{"compound": "Co2AuCuSn4", "space_group": "P-3m1, no. 164", "method": "PBEsol", "cell volume per atom [Å3/atom]": 18}
{"compound": "Hf2TaNb3N6", "space_group": "P3m1, no. 156", "system": "point defect Pb_Hf (site 1 of 2), substituted fraction x = 1/8", "method": "r²SCAN", "remark": "doubtful", "substitution energy [eV]": 7.4}